DFT results

Calculations on a Hf₂CuGe₂(001) slab (C2/m, monoclinic) with r2SCAN yield a surface energy of 1.54 J/m². Calculations on ScAl2Ge2 (P-3m1) with r2SCAN yield a mean energy of a set of vacancies of 0.08 eV. Calculations on PbMgO₃ (R3̄, rhombohedral) with r2SCAN yield a net magnetic moment of 0.00 μB per atom. With r2SCAN, we obtain for the (111) surface of CaZn10Al2 (Fmmm) a surface energy of 0.85 J/m². With r²SCAN+rVV10, we obtain for Ni₈Zn (P3̄1m, trigonal) a volume of 10.6 Å³ per atom. Calculations on Pb₅Hf₃Ti₂O₁₅ (Cm, monoclinic) with the study of doping limits (r²SCAN, against HSE06's band edges) yield a n-type doping limit below the conduction-band bottom of 1.22 eV. With r2SCAN, we obtain for the (301) surface of Ta8Zn (I4/mmm) a work function of 4.75 eV. With r²SCAN+rVV10, we obtain for Ba2ZrO3 (Immm) a net magnetic moment of 0.00 μB per atom.